Relaxed structures from a DFT study of S on Ge's site next to interstitial H in Ge (Fd-3m)

They can include metastable forms and reference structures, such as a clean host or a free molecule. Learned potentials proposed many of the starting structures, and made any amorphous part.

A periodic cell (Ge255HS, charge +1), relaxed in HSE06:
257
Lattice="-11.372 11.372 11.372 11.372 -11.372 11.372 11.372 11.372 -11.372" pbc="T T T"
Ge 9.936 12.792 -9.935
Ge 8.505 14.219 -8.507
Ge 12.793 7.106 -7.107
Ge 9.957 9.944 -7.114
Ge 8.524 5.689 -5.686
Ge 14.212 5.687 -5.683
Ge 11.373 8.529 -5.684
Ge 8.553 11.373 -5.685
Ge 5.792 14.321 -5.672
Ge 12.786 4.271 -4.264
Ge 9.936 7.123 -4.266
Ge 15.635 7.107 -4.262
Ge 7.085 9.967 -4.31
S 4.85 13.38 -3.678
Ge 2.838 2.842 -2.84
Ge 8.527 2.844 -2.845
Ge 14.21 2.846 -2.844
Ge 19.899 2.841 -2.842
Ge 5.682 5.683 -2.847
Ge 11.361 5.696 -2.842
Ge 17.056 5.684 -2.842
Ge 8.505 8.551 -2.839
Ge 5.791 11.386 -2.737
Ge 2.856 14.321 -2.737
Ge 1.414 1.422 -1.415
Ge 12.791 1.424 -1.424
Ge 4.262 4.264 -1.423
Ge 9.946 4.268 -1.425
Ge 15.634 4.264 -1.422
Ge 7.101 7.108 -1.428
Ge 12.794 7.105 -1.42
Ge 4.219 9.967 -1.444
Ge 9.954 9.953 -1.419
Ge 1.423 18.483 -1.419
Ge 7.189 12.826 -1.34
Ge 4.297 15.718 -1.34
Ge 2.84 0.003 0.001
Ge 19.896 0 0.003
Ge -0.011 2.844 0.01
Ge 5.683 2.844 -0.002
Ge 11.367 2.843 -0.004
Ge 17.054 2.839 -0.003
Ge 2.843 5.689 -0.005
Ge 8.527 5.689 -0.002
Ge 14.215 5.681 0.003
Ge 11.373 8.525 -0.001
Ge 5.69 8.551 -0.024
Ge 2.844 11.373 0.025
Ge 8.578 11.365 0.049
Ge 0.022 14.219 -0.024
Ge 5.698 14.227 0.03
Ge 2.836 17.107 0.049
Ge 1.421 -1.42 1.42
Ge 7.102 -1.415 1.42
Ge 4.263 1.424 1.421
Ge 9.921 1.423 1.393
Ge 15.63 1.416 1.412
Ge 1.422 4.266 1.419
Ge 7.104 4.268 1.418
Ge 12.79 4.263 1.421
Ge 18.473 4.258 1.422
Ge -1.423 7.106 1.422
Ge 4.263 7.123 1.407
Ge 9.949 7.108 1.42
Ge 15.635 7.093 1.437
Ge 1.414 9.944 1.429
Ge 7.11 9.953 1.425
Ge -1.407 12.792 1.407
Ge 4.27 12.799 1.436
Ge 1.423 15.639 1.425
Ge -1.421 18.478 1.42
Ge 0.001 0.002 2.843
Ge 5.683 0.004 2.843
Ge 11.319 -0.022 2.79
Ge 17.027 -0.022 2.837
Ge 2.843 2.846 2.841
Ge 8.525 2.843 2.838
Ge 14.192 2.812 2.837
Ge 0.001 5.686 2.839
Ge 5.687 5.696 2.833
Ge 11.37 5.684 2.841
Ge 2.844 8.529 2.844
Ge 8.528 8.525 2.845
Ge -0.001 11.374 2.844
Ge 5.688 11.369 2.849
Ge -2.833 14.216 2.833
Ge 2.839 14.218 2.849
Ge -0.005 17.058 2.845
Ge 2.838 -2.825 2.861
Ge 17.061 5.662 2.865
Ge 15.598 -1.489 4.197
Ge 12.726 1.384 4.197
Ge 7.102 -4.266 4.271
Ge 4.266 -1.412 4.274
Ge 9.929 -1.434 4.252
Ge 1.424 1.422 4.263
Ge 7.105 1.424 4.262
Ge 18.457 1.376 4.281
Ge 15.591 4.243 4.281
Ge -1.418 4.267 4.267
Ge 4.265 4.271 4.257
Ge 9.95 4.263 4.261
Ge -4.262 7.111 4.267
Ge 1.422 7.106 4.264
Ge 7.109 7.105 4.266
Ge 12.786 7.115 4.258
Ge 4.264 9.949 4.268
Ge -1.423 9.952 4.264
Ge 9.949 9.95 4.265
Ge -4.259 12.794 4.257
Ge 1.419 12.794 4.268
Ge 7.107 12.791 4.27
Ge -1.424 15.638 4.266
Ge 4.261 15.637 4.27
Ge 14.054 -0.161 5.525
Ge 11.319 -2.896 5.664
Ge 5.683 -2.843 5.69
Ge 17.027 -2.849 5.664
Ge 2.843 0.004 5.69
Ge 8.521 -0.006 5.68
Ge 0.006 2.846 5.683
Ge 5.685 2.846 5.682
Ge 11.366 2.812 5.664
Ge -2.794 5.735 5.679
Ge 2.846 5.687 5.684
Ge 8.532 5.681 5.686
Ge 14.216 5.711 5.687
Ge -5.684 8.536 5.683
Ge 0.018 8.547 5.682
Ge 5.689 8.527 5.687
Ge 11.371 8.53 5.688
Ge -2.842 11.375 5.684
Ge 2.847 11.376 5.686
Ge 8.53 11.37 5.689
Ge -5.683 14.214 5.682
Ge -0.003 14.218 5.687
Ge 5.68 14.21 5.687
H 14.934 0.719 6.405
Ge 12.791 -7.11 7.11
Ge 9.921 -4.293 7.109
Ge 15.63 -4.274 7.102
Ge 12.726 -1.488 7.069
Ge 1.424 -1.423 7.108
Ge 7.105 -1.424 7.11
Ge -1.407 1.427 7.113
Ge 4.267 1.421 7.107
Ge 9.941 1.416 7.102
Ge 12.81 4.243 7.062
Ge -4.183 4.346 7.14
Ge 1.427 4.265 7.105
Ge 7.107 4.263 7.105
Ge -7.102 7.122 7.113
Ge -1.391 7.138 7.114
Ge 4.266 7.107 7.106
Ge 9.965 7.093 7.106
Ge 7.113 9.943 7.108
Ge -4.265 9.956 7.105
Ge 1.431 9.96 7.109
Ge -7.109 12.796 7.107
Ge -1.423 12.796 7.106
Ge 4.263 12.793 7.11
Ge 9.949 12.792 7.11
Ge -4.266 15.636 7.105
Ge 7.096 15.626 7.11
Ge 11.367 -5.69 8.529
Ge 2.843 -2.845 8.532
Ge 8.525 -2.848 8.529
Ge 14.192 -2.849 8.498
Ge 0.006 -0.003 8.532
Ge 5.685 -0.004 8.532
Ge 11.366 -0.022 8.498
Ge 2.844 2.838 8.524
Ge 8.525 2.839 8.525
Ge -2.813 2.855 8.541
Ge -5.674 5.716 8.541
Ge 0.011 5.69 8.525
Ge 5.687 5.684 8.527
Ge 11.394 5.662 8.533
Ge -8.533 8.535 8.532
Ge -2.839 8.54 8.525
Ge 2.846 8.529 8.526
Ge 8.539 8.519 8.53
Ge -5.692 11.373 8.524
Ge 0 11.376 8.526
Ge 5.689 11.368 8.528
Ge 12.79 -4.264 9.949
Ge 9.95 -1.425 9.949
Ge 7.107 1.419 9.949
Ge 12.81 1.376 9.929
Ge 4.267 4.254 9.94
Ge 9.951 4.258 9.944
Ge 1.427 7.106 9.946
Ge 7.111 7.104 9.947
Ge 4.267 9.948 9.948
Ge -1.423 9.957 9.946
Ge -4.275 12.796 9.94
Ge 9.946 -7.111 9.954
Ge 7.104 -4.268 9.954
Ge 4.265 -1.429 9.957
Ge 1.427 1.419 9.95
Ge -1.401 4.276 9.962
Ge -4.254 7.128 9.962
Ge -7.111 9.956 9.95
Ge 9.948 9.952 9.952
Ge 7.106 12.791 9.95
Ge 8.527 -5.688 11.375
Ge 5.687 -2.853 11.382
Ge 11.37 -2.844 11.37
Ge 2.846 -0.002 11.373
Ge 8.532 0 11.367
Ge 0.011 2.839 11.376
Ge 5.687 2.841 11.37
Ge -2.841 5.688 11.374
Ge 2.843 5.668 11.354
Ge 8.532 5.684 11.37
Ge -5.69 8.54 11.376
Ge -0.009 8.521 11.356
Ge 5.686 8.524 11.368
Ge 11.367 8.531 11.371
Ge -2.861 11.373 11.354
Ge 2.836 11.366 11.364
Ge 1.422 -1.422 12.792
Ge 7.109 -1.42 12.791
Ge -1.391 1.428 12.824
Ge 4.266 1.42 12.793
Ge -4.254 4.276 12.814
Ge 1.428 4.26 12.792
Ge 7.111 4.261 12.79
Ge -7.101 7.138 12.824
Ge -1.422 7.107 12.793
Ge 4.265 7.079 12.765
Ge 1.408 9.938 12.772
Ge 7.106 9.947 12.793
Ge 2.844 -2.842 14.215
Ge 8.528 -2.841 14.211
Ge 0.018 -0.004 14.233
Ge 5.689 0.001 14.213
Ge -2.839 2.839 14.226
Ge 2.846 2.84 14.215
Ge -5.69 5.69 14.226
Ge -0.008 5.67 14.207
Ge 5.686 5.682 14.21
Ge -2.859 8.521 14.207
Ge 2.82 8.476 14.162
Ge 8.527 8.528 14.213
Ge 4.264 -1.418 15.635
Ge 1.431 1.423 15.646
Ge -1.423 4.26 15.643
Ge 4.267 4.262 15.634
Ge 1.408 7.086 15.624
Ge 7.105 7.107 15.633
Ge 2.847 0 17.062
Ge 0 2.84 17.062
Ge -2.861 5.668 17.058
Ge 2.836 5.678 17.052
Ge 1.419 -1.418 18.48
Ge -0.003 0.001 19.904

A periodic cell (Ge255HS, charge +1), relaxed in r2SCAN:
257
Lattice="-11.3521 11.3521 11.3521 11.3521 -11.3521 11.3521 11.3521 11.3521 -11.3521" pbc="T T T"
Ge 9.918 12.769 -9.918
Ge 12.77 7.094 -7.093
Ge 9.939 9.927 -7.101
Ge 8.508 5.679 -5.675
Ge 14.187 5.677 -5.672
Ge 11.352 8.514 -5.674
Ge 8.537 11.353 -5.674
Ge 5.782 14.297 -5.667
Ge 7.093 4.257 -4.259
Ge 12.763 4.263 -4.256
Ge 9.918 7.11 -4.258
Ge 15.607 7.094 -4.254
Ge 7.072 9.948 -4.301
S 4.844 13.359 -3.669
Ge 2.833 2.837 -2.835
Ge 8.511 2.839 -2.84
Ge 14.185 2.841 -2.838
Ge 19.863 2.836 -2.837
Ge 5.671 5.673 -2.841
Ge 11.341 5.685 -2.836
Ge 17.025 5.674 -2.837
Ge 8.49 8.535 -2.833
Ge 14.19 8.512 -2.835
Ge 5.782 11.36 -2.731
Ge 2.845 14.297 -2.731
Ge 1.411 1.419 -1.413
Ge 12.768 1.422 -1.421
Ge 4.253 4.257 -1.42
Ge 9.928 4.26 -1.422
Ge 15.606 4.256 -1.419
Ge 7.088 7.095 -1.425
Ge 12.771 7.093 -1.417
Ge 4.211 9.948 -1.44
Ge 9.936 9.935 -1.416
Ge 1.419 18.451 -1.416
Ge 7.176 12.801 -1.336
Ge 4.286 15.692 -1.336
Ge 2.835 0.003 0.002
Ge 19.86 0 0.003
Ge -0.011 2.839 0.01
Ge 5.673 2.839 -0.002
Ge 11.346 2.838 -0.003
Ge 17.023 2.834 -0.003
Ge 2.837 5.679 -0.005
Ge 8.511 5.679 -0.001
Ge 14.189 5.671 0.003
Ge 5.679 8.535 -0.022
Ge 11.353 8.509 0
Ge 2.838 11.353 0.024
Ge 5.687 14.202 0.031
Ge 8.563 11.344 0.051
Ge 2.829 17.079 0.051
Ge 1.418 -1.418 1.418
Ge 7.089 -1.413 1.418
Ge 4.255 1.421 1.419
Ge 9.904 1.42 1.391
Ge 15.602 1.413 1.41
Ge 1.419 4.259 1.417
Ge 7.091 4.26 1.416
Ge 12.766 4.255 1.419
Ge 18.44 4.251 1.42
Ge -1.421 7.094 1.42
Ge 4.254 7.11 1.406
Ge 9.931 7.095 1.418
Ge 15.606 7.081 1.434
Ge 1.412 9.927 1.426
Ge 7.097 9.935 1.424
Ge -1.406 12.769 1.406
Ge 4.262 12.777 1.433
Ge 1.419 15.612 1.424
Ge -1.42 18.446 1.418
Ge 0 0.001 2.838
Ge 5.672 0.004 2.839
Ge 11.299 -0.021 2.787
Ge 16.997 -0.022 2.832
Ge 2.837 2.841 2.836
Ge 8.509 2.838 2.834
Ge 14.167 2.808 2.832
Ge 0.001 5.676 2.834
Ge 5.676 5.685 2.829
Ge 11.35 5.674 2.837
Ge 2.838 8.514 2.839
Ge 8.513 8.509 2.841
Ge 5.678 11.349 2.845
Ge -0.001 11.354 2.839
Ge -2.83 14.191 2.829
Ge 2.834 14.193 2.845
Ge -0.006 17.028 2.841
Ge 2.833 -2.82 2.857
Ge 19.842 2.842 2.859
Ge 17.031 5.653 2.859
Ge 15.571 -1.484 4.192
Ge 9.912 -1.431 4.245
Ge 12.704 1.382 4.192
Ge 7.089 -4.258 4.264
Ge 4.258 -1.409 4.267
Ge 1.421 1.419 4.256
Ge 7.091 1.422 4.255
Ge 18.424 1.375 4.273
Ge 15.563 4.235 4.273
Ge -1.416 4.26 4.259
Ge 4.256 4.263 4.25
Ge 9.932 4.255 4.254
Ge -4.255 7.099 4.259
Ge 1.419 7.094 4.257
Ge 7.096 7.093 4.259
Ge 12.764 7.102 4.251
Ge -1.421 9.934 4.257
Ge 4.256 9.931 4.261
Ge 9.931 9.933 4.259
Ge -4.252 12.772 4.25
Ge 1.416 12.771 4.261
Ge 7.094 12.768 4.263
Ge -1.423 15.611 4.259
Ge 4.253 15.609 4.263
Ge 14.03 -0.159 5.518
Ge 11.299 -2.89 5.655
Ge 5.672 -2.838 5.68
Ge 16.997 -2.845 5.655
Ge 2.837 0.004 5.681
Ge 8.505 -0.006 5.67
Ge 0.005 2.841 5.673
Ge 5.674 2.841 5.673
Ge 11.344 2.808 5.655
Ge -2.789 5.727 5.668
Ge 2.84 5.677 5.674
Ge 8.516 5.671 5.677
Ge 14.19 5.7 5.678
Ge -5.675 8.52 5.673
Ge 0.017 8.532 5.672
Ge 5.678 8.512 5.677
Ge 11.351 8.515 5.678
Ge 8.514 11.35 5.68
Ge -2.838 11.355 5.674
Ge 2.841 11.356 5.677
Ge -5.674 14.189 5.672
Ge -0.003 14.193 5.677
Ge 5.67 14.185 5.678
H 14.909 0.72 6.396
Ge 12.768 -7.098 7.098
Ge 9.904 -4.285 7.097
Ge 15.602 -4.266 7.09
Ge 12.704 -1.485 7.059
Ge 1.421 -1.421 7.096
Ge 7.091 -1.421 7.098
Ge -1.406 1.425 7.101
Ge 4.258 1.418 7.095
Ge 9.923 1.413 7.09
Ge 12.785 4.235 7.051
Ge -4.176 4.34 7.126
Ge 1.423 4.257 7.093
Ge 7.094 4.256 7.093
Ge -7.09 7.109 7.101
Ge -1.389 7.126 7.102
Ge 4.258 7.094 7.094
Ge 9.947 7.081 7.094
Ge -4.258 9.938 7.093
Ge 1.428 9.943 7.097
Ge 7.1 9.926 7.096
Ge -7.097 12.773 7.095
Ge -1.421 12.773 7.094
Ge 4.255 12.77 7.098
Ge 9.931 12.77 7.098
Ge 7.083 15.599 7.098
Ge 11.346 -5.68 8.515
Ge 8.509 -2.843 8.515
Ge 14.167 -2.845 8.485
Ge 0.005 -0.003 8.517
Ge 5.674 -0.004 8.518
Ge 11.344 -0.022 8.485
Ge 2.838 2.833 8.509
Ge 8.51 2.834 8.511
Ge -2.809 2.85 8.527
Ge -5.665 5.706 8.527
Ge 0.01 5.68 8.511
Ge 5.676 5.674 8.512
Ge 11.372 5.653 8.519
Ge -8.518 8.52 8.517
Ge -2.835 8.526 8.511
Ge 2.841 8.514 8.512
Ge 8.522 8.504 8.516
Ge 5.678 11.348 8.514
Ge -5.683 11.353 8.509
Ge -0.001 11.356 8.512
Ge 11.349 11.353 8.517
Ge 9.928 -7.098 9.937
Ge 7.091 -4.261 9.937
Ge 12.766 -4.257 9.932
Ge 4.256 -1.426 9.94
Ge 9.932 -1.423 9.932
Ge 1.423 1.416 9.934
Ge 7.094 1.416 9.933
Ge 12.785 1.375 9.912
Ge 4.258 4.247 9.923
Ge -1.399 4.268 9.945
Ge 9.932 4.251 9.927
Ge -4.247 7.116 9.945
Ge 1.424 7.094 9.929
Ge 7.097 7.091 9.93
Ge -7.099 9.938 9.934
Ge -1.421 9.94 9.929
Ge 4.258 9.931 9.931
Ge 9.93 9.934 9.935
Ge -4.269 12.773 9.923
Ge 7.093 12.769 9.933
Ge 8.516 0 11.348
Ge 11.372 2.842 11.33
Ge 2.838 5.658 11.335
Ge -0.009 8.506 11.337
Ge 5.675 8.509 11.349
Ge 2.831 11.346 11.345
Ge -2.857 11.353 11.335
Ge 8.511 -5.678 11.356
Ge 5.676 -2.848 11.362
Ge 11.35 -2.839 11.351
Ge 2.84 -0.002 11.354
Ge 0.01 2.834 11.357
Ge 5.676 2.836 11.35
Ge -2.837 5.679 11.355
Ge 8.516 5.674 11.351
Ge -5.681 8.526 11.357
Ge 11.346 8.516 11.352
Ge 4.257 7.067 12.743
Ge 1.419 -1.419 12.77
Ge 7.096 -1.418 12.769
Ge -1.389 1.426 12.803
Ge 4.258 1.418 12.771
Ge -4.247 4.268 12.793
Ge 1.424 4.253 12.77
Ge 7.097 4.254 12.768
Ge -7.089 7.126 12.803
Ge -1.42 7.095 12.771
Ge 1.406 9.921 12.751
Ge 7.092 9.929 12.771
Ge 2.816 8.462 14.139
Ge 2.838 -2.837 14.19
Ge 8.513 -2.836 14.186
Ge 0.017 -0.004 14.209
Ge 5.678 0.001 14.188
Ge -2.835 2.834 14.202
Ge 2.841 2.835 14.191
Ge -5.681 5.68 14.202
Ge -0.009 5.661 14.183
Ge 5.675 5.672 14.186
Ge -2.854 8.506 14.183
Ge 8.511 8.513 14.189
Ge 4.256 -1.416 15.608
Ge 1.428 1.421 15.619
Ge -1.421 4.253 15.616
Ge 4.258 4.254 15.607
Ge 1.406 7.075 15.597
Ge 7.092 7.095 15.606
Ge 2.841 0 17.033
Ge -0.001 2.835 17.033
Ge -2.857 5.658 17.029
Ge 2.831 5.668 17.022
Ge 1.416 -1.416 18.448
